Formula; Symmetry; Functional; Energy of mixing from MgTe and MgS in the F-43m structure [meV/atom]
Mg₂TeS; Cm; PET-OMat-S (machine-learned potential); 31.37